At the r2SCAN meta-GGA level, As on the P site (As_{P}) in ordered AlP0.4Sb0.6 (I-4m2, tetragonal) (1/10 substitution) shows a cell parameter a of 4.170 angstrom, a c of 29.55 angstrom, a doped-site bond distance d_avg, averaged over the 4 nearest neighbours of 2.516 angstrom and a relative change in volume per atom of 0.431 %.

At the rVV10 level, an isolated sheet of RhAg2Br6 (P-31m, trigonal) (1-layer) shows a calculated bandgap of 0.00 eV.

At the optB88-vdW level, In substituting for Sn (site 2 of 4) in Sn4S7Te (Pm) (12.5% In) (remark: doubtful: the average over energy may be far from the value at the Fermi level itself, and can even change the other way) shows a density of states within about 0.4 eV of the Fermi energy of 0.383 states/eV per atom.

According to MVS, W on the Al site (W_{Al}) (4-fold site) in C2A (Ima2, orthorhombic) (1/8 substitution) has a total spin magnetic moment of the cell of 0.996 Bohr magnetons and a highest spin magnetic moment among all atomic sites of 0.683 Bohr magnetons.

At the r2SCAN+SOC level, As substituting for Si in Cu5Si2S7 (P1) (1 in 4) (remark: doubtful: it includes the strain energy of another functional's geometry) shows a ΔE_sub of 2.06 eV.

At the DFT (PBEsol) level, Sn on the Bi site (Sn_{Bi}) in GaBiO3 (Pmc2_1, orthorhombic) (1/6 substitution) shows a total spin magnetic moment of the cell of 1 Bohr magnetons and a highest spin magnetic moment among all atomic sites of 0.176 Bohr magnetons.

At the DFT-LDA level, ordered PbSe0.4Te0.6 (100) (I4/mmm, tetragonal) (6.7-Å-thick slab) shows a calculated bandgap of 0.00 eV.

According to SevenNet-l3i5 (machine-learned potential), IrCoCr2C (C2/m, monoclinic) has a mean atomic volume of 11.0 Å3/atom.

At the HSE06 hybrid DFT level, PdPt3Hf2 (110) (P4mm, tetragonal) (7.2-Å-thick slab) shows a density of states within about 0.2 eV of the Fermi energy of 0.291 states/eV per atom.

At the optB88-vdW level, the (11-20) surface of BaPtAl2 (R3m) (4.4 Å film) shows a work function φ of 3.29 eV.

According to HSE06 hybrid DFT, Pd on the Pt site (Pd_{Pt}) (next to 6 Mg and 3 Sc) in PtScMg (P31m, trigonal) (1/18 substitution) has a ΔE_sub of 0.80 eV.

At the PBEsol+SOC level, Ce2O2S (P-3m1, trigonal) shows a net magnetic moment μ of 0.38 Bohr magnetons per atom.

According to DFT (PBEsol), the (010) surface of SrV2O6 (C2/m) (3.6 Å film) has an ionisation energy of 7.08 eV.

At the r2SCAN-L level, W3Ta3SiGe2 (P-6, hexagonal) shows a mean atomic volume of 15.9 Å3/atom.

According to HSE06 hybrid DFT, a neutral P vacancy (8-fold site) in Zr3Pd4P4 (Immm) (33-atom cell, from the pure elements) (remark: doubtful: it includes the strain energy of another functional's geometry) has a formation energy E_f of 2.46 eV.

At the DFT-LDA level, the neutral vanadium vacancy (Vac_{V}) (13-fold site) in V6Ge2P (P31m, trigonal) (27-atom supercell, referenced to the pure elements) (remark: doubtful: it includes the strain energy of another functional's geometry) shows a formation energy E_f of 2.47 eV.